Computed values

According to r2SCAN+rVV10, the reaction Si3H8(g) + H* → Si2H5* + SiH4(g) (exchange with a surface group; the molecule's Si atom gives one of its own H atoms to the leaving group, and takes the surface's) at a surface Sn atom next to Ge on Ge(001)-(2×1):H (A = 2.56 nm² per surface cell) has a zero-point energy correction to the activation energy from the adsorbed state of -0.04 eV, a zero-point vibrational energy (ZPVE) correction to the TS energy, relative to the separated reactants of -0.01 eV, a change in zero-point energy on adsorption, before reaction of 0.04 eV and a zero-point energy correction to the reaction energy from the separated reactants to the separated products of 0.02 eV.
At the ωB97M-V//r2SCAN+rVV10 level, SiH2Cl2 on fluorinated cubic bixbyite In2O3(111) at 10.1 F nm⁻² (0.56 intact molecules per nm²) (remark: not checked against measurements; one of several forms of this termination; at best metastable, as a reacted form is lower in r2SCAN+rVV10) shows a ΔE_ads (negative means binding) of -0.80 eV.
At the r2SCAN+rVV10 level, CHF3 adsorption on chlorinated monoclinic HfO2(-111) bearing 2.3 μ1-Cl and 6.9 μ2-Cl per nm² (0.76 intact molecules per nm²) shows a shortest nonbonded H···Cl distance between adsorbate H and surface Cl of 2.87 Å, a largest change in C-F bond length on adsorption of 0.009 Å and a largest change in C-H bond length on adsorption of -0.002 Å.
At the rev-vdW-DF2 level, the cleavage of CHOH* into COH* and H* on Al/Cu-terminated η2-CuAl(001) (setting with b shortest and a longest) shows a r(C···H) of the scissile bond in the transition structure of 1.92 Å, a magnitude of the TS imaginary frequency with the slab atoms held fixed of 700 cm-1, a Bader charge on the adsorbate in the transition state (net) of -1.53 e and a ZPE correction to Ea,fwd of -0.16 eV.